Compound & Space group & Functional & in-plane ρ$_{0}$ × λ (⊥ c) [10⁻¹⁶ Ω m²] & ρλ figure of merit for c-axis transport [10⁻¹⁶ Ω m²] \\
\hline
WNbC & R3m & PBEsol & 7.989 & 8.263 \\